Calculated properties

Formula  Symmetry  Functional  Result
Mn₂Ni₉Ta  P4/mmm  r2SCAN  formation energy per atom -0.2 eV/atom
Fe₃Nb₂Sn  P6₃/mmc  r2SCAN  N(EF) 0.65 per eV per atom
Br₆RbScTi  C2/c  r2SCAN+U+rVV10  shortest Sc–Br distance 2.65 angstrom; shortest Ti–Br distance 2.70 angstrom; shortest Rb–Br distance 3.36 angstrom
SnSr  Cmcm  r2SCAN  CIELAB lightness 74; color coordinate a* -4; colour coordinate b* 5; C*ab 6